DFT results

formula, case, method, remark, adsorption energy (negative if bound) [eV]
ethylene glycol adsorbed on α-cristobalite SiO2(101) with 4.9 single silanols per nm², "molecular adsorption, coverage 0.61 nm⁻²", r2SCAN+rVV10, this method missed its lab check, -1.07